Simulation summary

crystal & symmetry & theory & N(E) within ~0.4 eV of E$_F$ [states/eV per atom] \\
\hline
TiSnTe$_4$ & Imma & PBEsol & 0.600 \\